Calculated properties

compound	symmetry	functional	volume [Å³ per atom]
CdClO2Sb	P21/m, #11	PBEsol	17.8
AuIr2Zn4	Cmmm, #65	r2SCAN+SOC	15.3